Computed values

K2Cu2PaTe4 [C2/m] / r2SCAN+rVV10 / per-atom electron population of the occupied K(3p) states 6.0 / VBM-referenced center of mass of the occupied K 3p partial DOS -14.87 eV / per-atom electron population of the occupied Cu(3d) states 9.8 / VBM-referenced center of mass of the occupied Cu 3d partial DOS -2.42 eV / per-atom electron population of the occupied Pa(6d) states 2.6 / per-atom electron population of the occupied Pa(5f) states 1.9
ZrCoPdAl [F-43m] / r²SCAN / per-atom electron population of the occupied Al(3p) states 2.5 / Al 3p-band center vs. EF (occupied states) -3.17 eV
PbUSiO6·H2O [P2_1/c] / r²SCAN / per-atom electron population of the occupied U(5f) states 2.5 / VBM-referenced center of mass of the occupied U 5f partial DOS -2.10 eV / per-atom electron population of the occupied H(1s) states 0.3 / VBM-referenced center of mass of the occupied H 1s partial DOS -7.04 eV / per-atom electron population of the occupied Si(3p) states 0.9 / VBM-referenced center of mass of the occupied Si 3p partial DOS -4.03 eV
YAl6Si18O2N30 [P1] / r²SCAN / per-atom electron population of the occupied Y(4d) states 1.3 / VBM-referenced center of mass of the occupied Y 4d partial DOS -3.36 eV / per-atom electron population of the occupied Al(3p) states 0.8 / VBM-referenced center of mass of the occupied Al 3p partial DOS -3.99 eV / per-atom electron population of the occupied Si(3p) states 1.1 / VBM-referenced center of mass of the occupied Si 3p partial DOS -5.17 eV
Ni2Cu3Ga8 [Cmmm] / r²SCAN / per-atom electron population of the occupied Ni(3d) states 8.9 / Ni 3d-band center vs. EF (occupied states) -2.40 eV / per-atom electron population of the occupied Cu(3d) states 9.7 / Cu 3d-band center vs. EF (occupied states) -3.91 eV / per-atom electron population of the occupied Ga(4s) states 1.1 / Ga 4s-band center vs. EF (occupied states) -6.94 eV
B17H17S2 [P-1] / r2SCAN+rVV10 / per-atom electron population of the occupied B(2p) states 2.4 / VBM-referenced center of mass of the occupied B 2p partial DOS -3.88 eV / per-atom electron population of the occupied H(1s) states 0.9 / VBM-referenced center of mass of the occupied H 1s partial DOS -3.41 eV / per-atom electron population of the occupied S(3p) states 4.0 / VBM-referenced center of mass of the occupied S 3p partial DOS -3.35 eV
AgSn4 [P4/nbm] / r²SCAN / per-atom electron population of the occupied Ag(4d) states 9.7 / Ag 4d-band center vs. EF (occupied states) -5.52 eV / per-atom electron population of the occupied Sn(5s) states 1.7 / Sn 5s-band center vs. EF (occupied states) -6.76 eV / per-atom electron population of the occupied Sn(5p) states 2.4 / Sn 5p-band center vs. EF (occupied states) -3.22 eV
Mn4As3 [C2/m] / r²SCAN / per-atom electron population of the occupied Mn(3d) states 5.5 / Mn 3d-band center vs. EF (occupied states) -3.39 eV / per-atom electron population of the occupied As(4s) states 1.7 / As 4s-band center vs. EF (occupied states) -11.56 eV / per-atom electron population of the occupied As(4p) states 4.2 / As 4p-band center vs. EF (occupied states) -3.63 eV
SrNiRuGa2 [I-4m2] / r²SCAN / per-atom electron population of the occupied Ga(4p) states 2.4 / Ga 4p-band center vs. EF (occupied states) -2.51 eV
Sr2Ni3AgAs4 [P-4m2] / r²SCAN / per-atom electron population of the occupied Ni(3d) states 8.9 / Ni 3d-band center vs. EF (occupied states) -1.80 eV / per-atom electron population of the occupied Ag(4d) states 9.8 / Ag 4d-band center vs. EF (occupied states) -5.30 eV / per-atom electron population of the occupied As(4s) states 1.7 / As 4s-band center vs. EF (occupied states) -11.31 eV
FeV2(PO4)3 [P-1] / r2SCAN+U / per-atom electron population of the occupied O(2p) states 5.0 / VBM-referenced center of mass of the occupied O 2p partial DOS -4.85 eV
ordered SrAu2Sn0.5Si1.5 [P-4m2] / r²SCAN / per-atom electron population of the occupied Au(5d) states 9.6 / Au 5d-band center vs. EF (occupied states) -5.33 eV / per-atom electron population of the occupied Sn(5s) states 1.6 / Sn 5s-band center vs. EF (occupied states) -7.47 eV / per-atom electron population of the occupied Sn(5p) states 2.9 / Sn 5p-band center vs. EF (occupied states) -3.50 eV
NiRh2Pd [P4/mmm] / r²SCAN / per-atom electron population of the occupied Ni(3d) states 8.7 / Ni 3d-band center vs. EF (occupied states) -2.37 eV / per-atom electron population of the occupied Rh(4d) states 8.2 / Rh 4d-band center vs. EF (occupied states) -2.76 eV / per-atom electron population of the occupied Pd(4d) states 9.2 / Pd 4d-band center vs. EF (occupied states) -3.13 eV
Fe5Pt6Cu [Cmmm] / r²SCAN / per-atom electron population of the occupied Fe(3d) states 6.5 / Fe 3d-band center vs. EF (occupied states) -3.59 eV / per-atom electron population of the occupied Pt(5d) states 9.1 / Pt 5d-band center vs. EF (occupied states) -3.82 eV / per-atom electron population of the occupied Cu(3d) states 9.7 / Cu 3d-band center vs. EF (occupied states) -2.77 eV
HfCu2Al5 [I4/mmm] / r²SCAN / per-atom electron population of the occupied Hf(5d) states 3.6 / Hf 5d-band center vs. EF (occupied states) -2.87 eV / per-atom electron population of the occupied Cu(3d) states 9.7 / Cu 3d-band center vs. EF (occupied states) -4.60 eV / per-atom electron population of the occupied Al(3p) states 2.3 / Al 3p-band center vs. EF (occupied states) -4.52 eV
LaYS2F2 [P4mm] / r²SCAN / per-atom electron population of the occupied S(3p) states 4.7 / VBM-referenced center of mass of the occupied S 3p partial DOS -1.53 eV / per-atom electron population of the occupied F(2p) states 5.5 / VBM-referenced center of mass of the occupied F 2p partial DOS -5.44 eV